Calculated properties

We ran HSE on Fr2AgSbCl6 (space group Fm-3m, cubic) and found that its a-axis lattice constant is 10.85 angstrom.
When molybdenum on the aluminum site (Mo(Al)) in A15 V3Al (12.5% Mo doping) is calculated with GGA-PBEsol, the a-axis lattice constant is 4.753 angstrom, the average bond length at the dopant site (12 nearest neighbors) is 2.661 angstrom and the relative variation of the volume per atom is 0.073 %.
When TaTi19Rh12 (space group I4/mmm) is calculated with r²SCAN, the a-axis lattice constant is 6.158 angstrom and the lattice constant c is 25.68 angstrom.
We ran r²SCAN on barium on the potassium site (Ba(K)) (next to 3 As, 6 K and 1 P) in K4ZnAsP (space group R3m, rhombohedral) (1 out of 16) and found that its a-axis lattice constant is 5.691 angstrom, its lattice constant c is 26.43 angstrom, its average bond length at the dopant site (10 nearest neighbors) is 3.729 angstrom and its relative variation of the volume per atom is 0.029 %.